BaAu3Si (I4mm)
functional: r2SCAN meta-GGA
density of states within about 0.2 eV of the Fermi level: 0.418 states/eV per atom